Compound, Space group, Theory, Result
Remeika phase La3Ru4Sn13, -, r2SCAN, per-atom electron population of the occupied La(5d) states 2.2; occupied La 5d band center relative to the Fermi level -2.60 eV; per-atom electron population of the occupied La(4f) states 0.2; occupied La 4f band center relative to the Fermi level -1.49 eV; per-atom electron population of the occupied Ru(4d) states 7.6; occupied Ru 4d band center relative to the Fermi level -2.07 eV
In7Ga, Fm-3m, r2SCAN, per-atom electron population of the occupied In(5s) states 1.3; occupied In 5s band center relative to the Fermi level -4.53 eV; per-atom electron population of the occupied In(5p) states 1.7; occupied In 5p band center relative to the Fermi level -3.79 eV; per-atom electron population of the occupied Ga(4s) states 1.5; occupied Ga 4s band center relative to the Fermi level -4.91 eV
BaPbSe2, Pmm2, r²SCAN+rVV10, per-atom electron population of the occupied Ba(5p) states 6.0; centroid of the occupied Ba 5p PDOS (E_VBM = 0) -11.98 eV; per-atom electron population of the occupied Pb(6s) states 1.9; centroid of the occupied Pb 6s PDOS (E_VBM = 0) -7.21 eV; per-atom electron population of the occupied Pb(6p) states 1.7; per-atom electron population of the occupied Se(4p) states 5.0
RbKCeF6, P-31c, r2SCAN, per-atom electron population of the occupied Rb(4p) states 6.0; centroid of the occupied Rb 4p PDOS (E_VBM = 0) -6.28 eV; per-atom electron population of the occupied K(3p) states 6.0; centroid of the occupied K 3p PDOS (E_VBM = 0) -9.07 eV; per-atom electron population of the occupied Ce(5d) states 1.2; centroid of the occupied Ce 5d PDOS (E_VBM = 0) -1.53 eV